1. amorphous InGaZnO4, O atom (bonded to 3 In and 1 Zn; 2.46 Å from the defect) at an O vacancy (charge +2; the missing O was bonded to 3 In and 1 Ga; nearest metals In at 2.2 Å, Ga at 2.4 Å, In at 2.4 Å, In at 2.6 Å and Ga at 3.4 Å): DFT-r2SCAN (remark: not checked against measurements; a learned potential made the glass; without the cell's charged background, about 0.2 eV higher per unit of positive charge; with the core hole its sign may differ) initial-state O 1s core-level shift (CLS) from the mean O binding energy in the defect-free film 0.45 eV, initial-state oxygen 1s core-electron binding energy minus that of the same atom without the defect 0.32 eV
2. amorphous SiO2 with 4.1 OH/nm², (cyclopentadienyl)tris(dimethylamido)hafnium adsorbed on a full inhibitor layer of acetic acid (bound by AcOH + OH* → C2H3O2* + H2O; 3.4 per nm²), 1.45 nm² supercell: transition-state theory on ωB97M-V//r2SCAN+rVV10 (remark: not checked against measurements; one patch of a glass that a learned potential made; the slab has a lower form; with estimated vibrations) Arrhenius desorption activation energy of the intact molecule at 250 °C 0.75 eV, log10 k_des (k_des in s⁻¹) for desorption of the intact molecule at 150 °C 10.1, log10 k_des (k_des in s⁻¹) for desorption of the intact molecule at 250 °C 11.9, log10 k_des (k_des in s⁻¹) for desorption of the intact molecule at 350 °C 13.0
3. zinc-blende BP (F-43m), interstitial Ni, neutral, 1e20 defects/cm³: PBEsol (partly with r2SCAN force constants) + T-matrix and Boltzmann transport (remark: the same calculation in r2SCAN missed its lab check) avg. phonon-defect relaxation rate 1/τ_def (f = 1.5 THz) 0.44 ns⁻¹, avg. phonon-defect relaxation rate 1/τ_def (f = 2 THz) 2.8 ns⁻¹, avg. phonon-defect relaxation rate 1/τ_def (f = 3 THz) 720 ns⁻¹, avg. phonon-defect relaxation rate 1/τ_def (f = 4 THz) 41 ns⁻¹, avg. phonon-defect relaxation rate 1/τ_def (f = 6 THz) 25 ns⁻¹, avg. phonon-defect relaxation rate 1/τ_def (f = 8 THz) 38 ns⁻¹
4. formation of [Cu(C3H2O4)2(H2O)]²⁻ from [Cu(C3H2O4)(H2O)3] and C3H2O4²⁻ with release of 2 H2O in aqueous solution, ligand, in any protonation state: malonate: PBE0-D3(BJ)/SMD//B3LYP-D4 with 12 explicit outer waters (remark: the same calculation in ωB97M-V/SMD missed its lab check; the method's mean absolute error on like measurements is 2.2 log units) binding constant expressed as log10 K at 25 °C 1.6
5. Al (fcc) sigma-9 (221)[1-10] symmetric tilt boundary containing Pb, one segregated atom for every 0.96 nm² of boundary: RPBE (remark: the same calculation in r2SCAN missed its lab check) solute binding energy at the most stable site relative to a substitutional site in bulk Al, negative if bound -0.67 eV
6. In-Ga-Zn oxide (amorphous, 5:1:3 metal atomic ratio), In atom (bonded to 5 O; 3.34 Å from the defect) at an O vacancy (charge 0; the missing O was bonded to 2 In and 2 Zn; nearest metals In at 1.4 Å, Zn at 1.8 Å, Zn at 2.6 Å, In at 2.6 Å and Zn at 3.1 Å): LAK on r2SCAN geometries (remark: such values missed their lab check, which had only other elements; a learned potential made the glass) ¹¹⁵In C_Q 215 MHz
7. Σ99(771)[1-10] symmetric tilt GB in fcc Rh: DFT-PBEsol (remark: not checked against measurements; a lower structure may exist; may depend on the cell's size) work of separation per unit area 4.55 J m⁻²
8. PtSi (Pnma, #62), freestanding nanowire (growth direction [100], diameter 0.45 nm), 6 atoms per unit cell, composition Pt3Si3: PBEsol + non-self-consistent spin-orbit coupling on rescaled r2SCAN geometries (remark: partly reconstructed from the ideal cut) Fermi-level density of states D(EF) after broadening (EF lying in the energy gap) 0.0014 states/(eV atom)
9. gaseous NEt, name: ethylnitrene: ωB97M-V without VV10//ωB97X-D3(BJ) (remark: not checked against measurements) static isotropic electronic polarizability α_iso 5.12 Å3
10. surface-hydroxylated (0001) α-Al2O3 (areal density of bridging OH = 15.3 nm⁻²), Ta atom (bonded to 5 F, and to O of the surface) of intact adsorbed TaF5, θ = 0.73 nm⁻²: r2SCAN ΔSCF on r2SCAN+rVV10 geometries (remark: its lab check passed, but had no case like this; its calibration, in a metal, may not carry over; a bond of the surface opens; less sure, as electrons probably drifted into a level that the hole pulls down; less sure for a transition metal in a compound) Ta 4f7/2 core ionization energy (relative to the vacuum level of the surface with no adsorbate, calibrated using one experimental peak) 32.75 eV
11. an isolated pair of neutral Ne and Nb atoms, lowest electronic state found, head-on collision, by centre-of-mass energy: scalar-relativistic ωB97M-V (remark: not checked against measurements) distance of closest approach at 1 eV 1.963 Å, distance of closest approach at 3 eV 1.730 Å, distance of closest approach at 10 eV 1.459 Å, distance of closest approach at 30 eV 1.198 Å, distance of closest approach at 100 eV 0.903 Å, distance of closest approach at 300 eV 0.680 Å
12. In-Ga-Zn oxide (amorphous, 2:1:1 metal atomic ratio), In atom (with a share of the trapped electrons; neighbours O at 2.14, 2.21, 2.25 and 2.40 Å; nearest metal Ga at 2.89 Å; 1.68 Å from the defect) at an O vacancy (charge 0; the missing O was bonded to 2 In and 1 Ga; nearest metals Ga at 1.6 Å, In at 1.7 Å, In at 2.2 Å, Zn at 3.8 Å and In at 3.9 Å): DFT-r2SCAN (remark: not checked against measurements; a learned potential made the glass; with the core hole its sign may differ) initial-state In 1s core-level shift (CLS) from the mean In binding energy in the defect-free film 0.62 eV, initial-state indium 1s core-electron binding energy minus that of the same atom without the defect 0.62 eV
13. 3C-SiC (F-43m) with B on 6.25% of the Si sites (3.0×10²¹ cm⁻³), periodic array of neutral dopants, at the undoped r2SCAN lattice, no spin-orbit coupling: TASK on r2SCAN geometries (remark: not checked against measurements) hole Fermi energy Ev − EF of the undoped host at equal hole density in the rigid-band approximation 0.274 eV, rigid-band density of states at the Fermi level of the undoped host at the same hole concentration 1.5e+22 per eV per cm³
14. gas-phase reaction CoCp(CO)2 + Si(NH2)4 → Co(NH2)(CO)2 + Si(NH2)3(cyclo[CHCHCHCHCH]), second reactant: a molecular model of an amino group; surface modeled: silicon nitride: transition-state theory with Eckart tunneling on r2SCAN-D4//ωB97X-D3(BJ) (remark: not checked against measurements; another of the model's groups binds in the highest saddle, which may lie too low; needs a change of spin, so may be far slower) triplet-channel log₁₀[k∞(100 °C)/(cm³ molecule⁻¹ s⁻¹)] -42.9, triplet-channel log₁₀[k∞(200 °C)/(cm³ molecule⁻¹ s⁻¹)] -37.0, triplet-channel log₁₀[k∞(300 °C)/(cm³ molecule⁻¹ s⁻¹)] -33.2, triplet-channel log₁₀[k∞(400 °C)/(cm³ molecule⁻¹ s⁻¹)] -30.5
15. pristine (0001) facet of Co, ordered monolayer of the sulfonic acid C8H18O3S (R-SO3H → RSO3* + ½ H2, R = octyl), packing density 3.17 molecules/nm², 1 per supercell: rev-vdW-DF2 tail gauche bond count 0 per cell, avg. no. of bonds to substrate 2 per molecule, average O(molecule)–Co(surface) bond distance 1.98 Å
16. rutile SnO2, Ta at the Sn position, charge state +1: DFT-r2SCAN distance of the tantalum atom from its nominal lattice position 0.00 Å